First-principles data

Crystal & Case & Theory & Bond distance of the new Hf-Ge bond in the product state [Å] \\
\hline
2×1-reconstructed Ge(100) with each dimer atom terminated by one H & reaction Ge-H* + Hf(NMe2)4 → Ge-Hf(NMe2)3* + HNMe2 (ligand exchange on a hydrogen-ended surface), 1.28 nm² surface cell & r2SCAN+rVV10 & 2.78 \\